DFT results

formula; case; theory; remark; core-level Cl 2p3/2 binding-energy shift (relative to Cl bonded to Si in gaseous Si2Cl6) [eV]
pristine monoclinic HfO2(001); Cl atom (bonded to Si, and to Hf of the surface) of intact adsorbed Si2Cl6, coverage 0.95 per nm²; HSE06 ΔSCF on r²SCAN+rVV10 geometries; "not checked against measurements; the surface is metastable, as it has a lower form; at best metastable, as a reacted form is lower"; -1.24